| formula | space group | functional | remark | highest optical phonon frequency at Γ [cm^-1] |
|---|---|---|---|---|
| Fe3RhCo2 | P4/mmm | PBEsol | without LO-TO splitting | 284 |
| In2TeSe | R-3m | PET-MAD-S 1.6 (machine-learned potential) | without LO-TO splitting | 128 |